With r²SCAN shifted to the HSE06 gap, we obtain for Fr2PaF6 (P-3m1, trigonal) an E_onset (direct absorption, α = 1/μm) of 4.29 eV, a calculated onset–gap separation (E_onset − E_gap) of 1.22 eV, an E_onset (direct absorption, α = 10/μm) of 5.03 eV, a direct contribution to the absorption coefficient at 589 nm of 0.00 per μm and an ideal solar conversion efficiency of a 0.5 micron thick PV cell without phonon-assisted absorption of 0.4 %.
Calculations on La4GePS2 (P2/m, monoclinic) with r²SCAN+rVV10 yield a ⟨q_Bader⟩(La) of 1.64 e, a ⟨q_Bader⟩(Ge) of -1.83 e, a ⟨q_Bader⟩(P) of -1.80 e and a ⟨q_Bader⟩(S) of -1.46 e.
Calculations on CaZnPb (P63/mmc) with r2SCAN meta-GGA yield a bulk elastic modulus of 41 GPa.
With r2SCAN meta-GGA, we obtain for Ho3Ir3Ga8 (Immm, orthorhombic) a bulk elastic modulus of 113 GPa.